1. SnSiGe2 in Cm, Cm order with 44% unlike pairs: MACE-MPA-0 (machine-learned potential) energy per atom referenced to the Cm-ordered phase with 61% unlike pairs 8.988 meV/atom